LuMg(110) on a Sr3GeO(100) substrate by r2SCAN+rVV10 (remark: this method failed a lab check: work of separation) → ideal work of separation (W_sep) 0.933 J/m²
P63/mmc Ti3Al(10-10) on F-43m ZnTe(110) by r2SCAN+rVV10 (remark: this method failed a lab check: work of separation) → ideal work of separation (W_sep) 1.70 J/m²